Computed values

When wurtzite BeO in P6<sub>3</sub>mc is calculated with r²SCAN, the hydrostatic piezoelectric strain constant is 0.1 pC/N, the algebraically smallest principal piezoelectric strain constant under a polar-axis field is -0.4 pC/N, the maximum shear-mode piezoelectric charge coefficient is 0.8 pC/N and the max. thickness-shear k² is 0.2 %.
We ran r²SCAN on TaNbB2O8 in I-4m2 and found that its hydrostatic piezoelectric strain constant is 0.0 pC/N, its maximum shear-mode piezoelectric charge coefficient is 0.2 pC/N and its max. thickness-shear k² is 0.0 %.
We ran r²SCAN on SrNa<sub>2</sub>GeO<sub>4</sub> in Cmc2<sub>1</sub> and found that its hydrostatic piezoelectric strain constant is 14.0 pC/N, its algebraically smallest principal piezoelectric strain constant under a polar-axis field is -20.7 pC/N, its maximum shear-mode piezoelectric charge coefficient is 48.5 pC/N and its max. thickness-shear k² is 8.7 %.
We ran r²SCAN on Al<sub>3</sub>Ga<sub>3</sub>Ca<sub>4</sub>O<sub>12</sub>Te in P-43n and found that its hydrostatic piezoelectric strain constant is 0.0 pC/N, its maximum shear-mode piezoelectric charge coefficient is 14.6 pC/N and its max. thickness-shear k² is 8.4 %.
When wurtzite MgS in P6<sub>3</sub>mc is calculated with r²SCAN, the hydrostatic piezoelectric strain constant is 1.2 pC/N, the algebraically smallest principal piezoelectric strain constant under a polar-axis field is -5.6 pC/N, the maximum shear-mode piezoelectric charge coefficient is 15.9 pC/N and the max. thickness-shear k² is 9.3 %.
We ran r²SCAN on BaGeTeO<sub>6</sub> in P312 and found that its hydrostatic piezoelectric strain constant is 0.0 pC/N, its maximum shear-mode piezoelectric charge coefficient is 3.0 pC/N and its max. thickness-shear k² is 0.2 %.
When lead hafnium oxide (PbHfO<sub>3</sub>) in R3c is calculated with r²SCAN, the hydrostatic piezoelectric strain constant is 44.7 pC/N, the algebraically smallest principal piezoelectric strain constant under a polar-axis field is 9.2 pC/N, the maximum shear-mode piezoelectric charge coefficient is 83.3 pC/N and the max. thickness-shear k² is 35.1 %.
When BaYIO6 in P312 is calculated with r²SCAN, the hydrostatic piezoelectric strain constant is 0.0 pC/N, the maximum shear-mode piezoelectric charge coefficient is 11.7 pC/N and the max. thickness-shear k² is 4.3 %.
When Zr<sub>3</sub>GeO<sub>8</sub> in I-42m is calculated with r²SCAN, the hydrostatic piezoelectric strain constant is 0.0 pC/N, the maximum shear-mode piezoelectric charge coefficient is 78.9 pC/N and the max. thickness-shear k² is 42.8 %.
We ran r²SCAN on bismuth gallium oxide (BiGaO<sub>3</sub>) in R3c and found that its hydrostatic piezoelectric strain constant is 27.7 pC/N, its algebraically smallest principal piezoelectric strain constant under a polar-axis field is 5.5 pC/N, its maximum shear-mode piezoelectric charge coefficient is 373.7 pC/N and its max. thickness-shear k² is 74.4 %.
We ran r²SCAN on rhombohedral PbZrO3 in R3m and found that its hydrostatic piezoelectric strain constant is 10.4 pC/N, its algebraically smallest principal piezoelectric strain constant under a polar-axis field is 2.7 pC/N, its maximum shear-mode piezoelectric charge coefficient is 73.0 pC/N and its max. thickness-shear k² is 33.6 %.
When Ba2Sr2Ti3GeO12 in Pn-3m is calculated with r²SCAN, the hydrostatic piezoelectric strain constant is 37.6 pC/N, the algebraically smallest principal piezoelectric strain constant under a polar-axis field is 9.5 pC/N, the maximum shear-mode piezoelectric charge coefficient is 125.3 pC/N and the max. thickness-shear k² is 33.9 %.
When titanium vanadium nitride (TiVN<sub>3</sub>) in Cc is calculated with r²SCAN, the hydrostatic piezoelectric strain constant is 7.1 pC/N, the maximum shear-mode piezoelectric charge coefficient is 7.9 pC/N and the max. thickness-shear k² is 1.4 %.
When lithium cadmium titanium oxide (Li<sub>2</sub>CdTiO<sub>4</sub>) in I-42m is calculated with r²SCAN, the hydrostatic piezoelectric strain constant is 0.0 pC/N, the maximum shear-mode piezoelectric charge coefficient is 22.2 pC/N and the max. thickness-shear k² is 11.5 %.
When wurtzite MgSe is calculated with r2SCAN+rVV10, the hydrostatic piezoelectric strain constant is 0.7 pC/N, the algebraically smallest principal piezoelectric strain constant under a polar-axis field is -5.2 pC/N, the maximum shear-mode piezoelectric charge coefficient is 14.8 pC/N and the max. thickness-shear k² is 6.7 %.
We ran r2SCAN+rVV10 on lithium magnesium bromide (Li<sub>2</sub>MgBr<sub>4</sub>) in I-42m and found that its hydrostatic piezoelectric strain constant is 0.0 pC/N, its maximum shear-mode piezoelectric charge coefficient is 21.7 pC/N and its max. thickness-shear k² is 7.8 %.
When Ba<sub>4</sub>OBr<sub>3</sub>Cl<sub>3</sub> in P6<sub>3</sub>mc is calculated with r2SCAN+rVV10, the hydrostatic piezoelectric strain constant is 8.9 pC/N, the algebraically smallest principal piezoelectric strain constant under a polar-axis field is -7.7 pC/N, the maximum shear-mode piezoelectric charge coefficient is 26.3 pC/N and the max. thickness-shear k² is 8.3 %.
We ran r²SCAN on Ba<sub>3</sub>Ti<sub>3</sub>O<sub>12</sub>B<sub>2</sub> in P31m and found that its hydrostatic piezoelectric strain constant is 25.3 pC/N, its algebraically smallest principal piezoelectric strain constant under a polar-axis field is -11.0 pC/N, its maximum shear-mode piezoelectric charge coefficient is 48.0 pC/N and its max. thickness-shear k² is 28.4 %.
When wurtzite ZnO in P63mc is calculated with r2SCAN+rVV10, the hydrostatic piezoelectric strain constant is 0.1 pC/N, the algebraically smallest principal piezoelectric strain constant under a polar-axis field is -6.4 pC/N, the maximum shear-mode piezoelectric charge coefficient is 18.2 pC/N and the max. thickness-shear k² is 16.5 %.
We ran r²SCAN on HoCuSnCl6 in P3 and found that its hydrostatic piezoelectric strain constant is 38.0 pC/N, its maximum shear-mode piezoelectric charge coefficient is 56.1 pC/N and its max. thickness-shear k² is 10.5 %.
When NaSbF<sub>6</sub> in P312 is calculated with r²SCAN, the hydrostatic piezoelectric strain constant is 0.0 pC/N, the maximum shear-mode piezoelectric charge coefficient is 15.5 pC/N and the max. thickness-shear k² is 4.3 %.
We ran r²SCAN on NaDyTi2O6 in Pmn21 and found that its hydrostatic piezoelectric strain constant is 13.3 pC/N, its algebraically smallest principal piezoelectric strain constant under a polar-axis field is -3.8 pC/N, its maximum shear-mode piezoelectric charge coefficient is 120.9 pC/N and its max. thickness-shear k² is 48.5 %.
When AlGaNa<sub>2</sub>Si<sub>2</sub>O<sub>8</sub> in P-4 is calculated with r²SCAN, the hydrostatic piezoelectric strain constant is 0.0 pC/N, the maximum shear-mode piezoelectric charge coefficient is 33.0 pC/N and the max. thickness-shear k² is 19.3 %.
When K<sub>2</sub>NaI<sub>3</sub>O<sub>9</sub> in P3c1 is calculated with r²SCAN, the hydrostatic piezoelectric strain constant is 42.1 pC/N, the algebraically smallest principal piezoelectric strain constant under a polar-axis field is -11.0 pC/N, the maximum shear-mode piezoelectric charge coefficient is 57.3 pC/N and the max. thickness-shear k² is 21.0 %.